r²SCAN run on Au2Cu9Pd2Sb2Zn3 (space group I4/mmm) finished: net magnetic moment μ = 0.0 μB/atom